[r²SCAN] TiO₂ (No. 136), rutile type, shear system (110)[001], other stress components held at zero: bond distance r_Ti–O (bond with the largest elongation, shear strain 0%) = 1.981 Å, bond distance r_Ti–O (bond with the largest elongation, shear strain 1.4%) = 1.981 Å